First-principles data

Hf3W3C5N (P31m) was studied in optB86b-vdW, where its electronic density of states near the Fermi level (within about 0.4 eV) equals 0.489 states/eV per atom.

Within PBEsol, a neutral H interstitial in Pt (Fm-3m) (27-atom cell) is found to have an electronic density of states near the Fermi level (within about 0.4 eV) of 1.434 states/eV per atom.

A Pb-on-Li substitution in LiB4Ge (Pmmm) (1 in 4) was studied in PBE, where its electronic density of states near the Fermi level (within about 0.4 eV) equals 0.259 states/eV per atom.

An In-on-Zn substitution in ZnMn2S4 (I4_1/amd) (1 in 4) was studied in PW91, where its electronic density of states near the Fermi level (within about 0.4 eV) equals 0.563 states/eV per atom, its spin polarisation in the vicinity of the Fermi level equals -64.79 %, its total spin magnetic moment of the cell equals 15.64 Bohr magnetons and its largest on-site spin moment equals 1.982 Bohr magnetons.